CdCN2 (I-4m2) by PET-OMat-S (machine-learned potential) → wavenumber of the lowest-lying optical phonon at the Brillouin zone centre (negative if imaginary) 120.0 1/cm
V2Te (P4/nmm) by r2SCAN+D3(BJ) → wavenumber of the lowest-lying optical phonon at the Brillouin zone centre (negative if imaginary) 23.32 1/cm
Bi2Sr3Se6 (R-3m) by r2SCAN+D3(BJ) → wavenumber of the lowest-lying optical phonon at the Brillouin zone centre (negative if imaginary) 22.86 1/cm
AlRu2Nb (Fm-3m), (001) biaxial strain, ε = +0.5% by HSE06 → wavenumber of the lowest-lying optical phonon at the Brillouin zone centre (negative if imaginary) 206.4 1/cm